Calculated properties

| formula | system | functional | remark | initial-state ΔBE(In 1s) vs. the In mean in the defect-free film [eV] | initial-state In 1s core-level shift (CLS) from the same atom's binding energy in the pristine structure [eV] |
|---|---|---|---|---|---|
| am-InGaZnO4 | In atom (with a share of the trapped electrons; neighbours O at 2.10, 2.13 and 2.14 Å; nearest metal In at 2.79 Å; 2.74 Å from the defect) at interstitial H (charge -1; as a hydroxyl; nearest metals Zn at 2.4 Å, Ga at 2.5 Å, Ga at 2.5 Å, In at 2.7 Å and Zn at 3.2 Å) | r2SCAN meta-GGA | not checked against measurements; a learned potential made the glass; metals trap two of the electrons, and in HSE06 such forms are almost never as stable as charge +1; includes a lasting rearrangement of the glass; without the cell's charged background, about 0.2 eV higher per unit of positive charge; with the core hole its sign may differ | 0.21 | 0.45 |